DFT results

PBEsol run on CaLa4Te5 (I4/mmm, #139) finished: elastic modulus C33 = 141.3 GPa, elastic modulus C44 = 10.60 GPa, Poisson's ratio (Hill) = 0.304, longitudinal acoustic velocity (polycrystalline average) = 3.803 km s⁻¹, isotropic aggregate VS = 2.016 km s⁻¹, θD^el = 210.6 K
r2SCAN run on MgZn3Se3Te (R3m, #160), (11-20) facet, 10.3 Å film finished: surface energy per unit area = 0.38 J/m²
HLE17 run on Hf2Ni3CuAl2 (P3m1, #156), Ni_{i}^0, 32-atom cell finished: average DOS within approximately ±0.4 eV of the Fermi level = 0.656 states/eV per atom
PBEsol run on In5AlN2As4 (P3m1, #156), Si_{As} (site 1 of 4), 1 in 12 finished: average DOS within approximately ±0.4 eV of the Fermi level = 0.139 states/eV per atom